First-principles data

Q: What does rev-vdW-DF2 give for CCHC(C)CHCHCC adsorbed on CO-precovered Ru(0001) with 3.9 CO per nm² (supercell area of 1.02 nm²)?
A: The shortest C–Ru bond length between adsorbate and surface is 1.93 Å and the max. C-C bond length (adsorbate) is 1.47 Å.